Calculated properties

thermal ALD of Mo on Mo(110) from Mo((CH3)3CN)2(N(CH3)2)2, then O2, then NH3 (doses: 10 Pa for 2 s then 100 Pa for 10 s then 100 Pa for 10 s, with 5 s purges) was studied in a mean-field microkinetic model on optB88-vdW//rev-vdW-DF2 (worse than guessing on published processes) (remark: this model missed its lab check; the model has no sink for the precursor's carbon, so any that stays limits growth; saturation is unsure, as dense layers rebuild the surface; no growth of Mo, with solid MoO2 favoured; that may be false, as this functional puts deposition too far uphill), where its net GPC (Mo, 100 °C) equals 0.00 atoms/nm², its net GPC (Mo, 200 °C) equals 0.00 atoms/nm², its net GPC (Mo, 300 °C) equals 0.00 atoms/nm² and its net GPC (Mo, 400 °C) equals 0.00 atoms/nm².